1. CaAl2Ge2O8 (space group P-1): r2SCAN+rVV10 density ρ 3.46 g/cm^3, energy relative to the most stable decomposition products 77 meV atom⁻¹, atomization energy per atom 5.81 eV atom⁻¹
2. Lu2CoAl3 (space group P63/mmc, hexagonal), (21-30) facet: r²SCAN surface energy σ 1.59 J m⁻²